Calculated properties

I4/mmm Li2CN2(100) on P-3m1 Ge2Sb2Te5(0001) | r²SCAN+rVV10 with HSE06 band edges | hole barrier from Li<sub>2</sub>CN<sub>2</sub> into Ge<sub>2</sub>Sb<sub>2</sub>Te<sub>5</sub>: -1.24 eV | electron barrier from Ge<sub>2</sub>Sb<sub>2</sub>Te<sub>5</sub> into Li<sub>2</sub>CN<sub>2</sub>: 3.35 eV
Xe(100) covered by CaNb<sub>2</sub>O<sub>4</sub>(100) | r²SCAN+rVV10 with HSE06 band edges | hole barrier from CaNb<sub>2</sub>O<sub>4</sub> into Xe: 4.76 eV | electron barrier from Xe into CaNb<sub>2</sub>O<sub>4</sub>: -0.113 eV
BaO<sub>2</sub>(110) covered by YBO<sub>3</sub>(100) | r²SCAN+rVV10 with HSE06 band edges | hole barrier from YBO<sub>3</sub> into BaO<sub>2</sub>: -0.997 eV | electron barrier from BaO<sub>2</sub> into YBO<sub>3</sub>: 2.26 eV
hexagonal GaN(10-10) covered by Cu<sub>2</sub>CdSiTe<sub>4</sub>(103) | r²SCAN+rVV10 with HSE06 band edges | hole barrier from Cu<sub>2</sub>CdSiTe<sub>4</sub> into GaN: 1.39 eV | electron barrier from GaN into Cu<sub>2</sub>CdSiTe<sub>4</sub>: -0.667 eV
BaO(100) covered by ZnGeP<sub>2</sub>(100) | r²SCAN+rVV10 with HSE06 band edges | hole barrier from ZnGeP<sub>2</sub> into BaO: 1.85 eV | electron barrier from BaO into ZnGeP<sub>2</sub>: 0.490 eV
F-43m GaN(111)A on P63/mmc MoTe2(0001), fit 2 | r²SCAN+rVV10 with HSE06 band edges | hole barrier from GaN into MoTe<sub>2</sub>: -1.98 eV | electron barrier from MoTe<sub>2</sub> into GaN: -0.186 eV
C2/m Ga4GeO8(001) on Pm-3m RbGeI3(100) | r²SCAN+rVV10 with HSE06 band edges | hole barrier from Ga<sub>4</sub>GeO<sub>8</sub> into RbGeI<sub>3</sub>: -5.35 eV | electron barrier from RbGeI<sub>3</sub> into Ga<sub>4</sub>GeO<sub>8</sub>: -1.46 eV
R-3 CaSnF6(01-12) on Pmc21 ScAlN2(100) [wurtzite (11-20)] | r²SCAN+rVV10 with HSE06 band edges | hole barrier from CaSnF<sub>6</sub> into ScAlN<sub>2</sub>: -3.86 eV | electron barrier from ScAlN<sub>2</sub> into CaSnF<sub>6</sub>: -0.100 eV
LaLuO<sub>3</sub>(001) covered by Cu<sub>2</sub>O(110) | r²SCAN+rVV10 with HSE06 band edges | hole barrier from Cu<sub>2</sub>O into LaLuO<sub>3</sub>: 1.89 eV | electron barrier from LaLuO<sub>3</sub> into Cu<sub>2</sub>O: -2.71 eV
Si(100) covered by IrAs<sub>3</sub>(100) | r²SCAN+rVV10 with HSE06 band edges | hole barrier from IrAs<sub>3</sub> into Si: 0.877 eV | electron barrier from Si into IrAs<sub>3</sub>: 0.489 eV
PbTe(110) covered by Cu<sub>2</sub>SiS<sub>3</sub>(010) | r²SCAN+rVV10 with HSE06 band edges | hole barrier from Cu<sub>2</sub>SiS<sub>3</sub> into PbTe: -0.378 eV | electron barrier from PbTe into Cu<sub>2</sub>SiS<sub>3</sub>: 1.74 eV
Ge(110) covered by LaOCl(001), lattice match 2 | r²SCAN+rVV10 with HSE06 band edges | hole barrier from LaOCl into Ge: -3.26 eV | electron barrier from Ge into LaOCl: 1.67 eV